Calculated properties

According to PET-OMat-S (machine-learned potential), YVB4 (#191) has a formation energy of -0.65 eV per atom.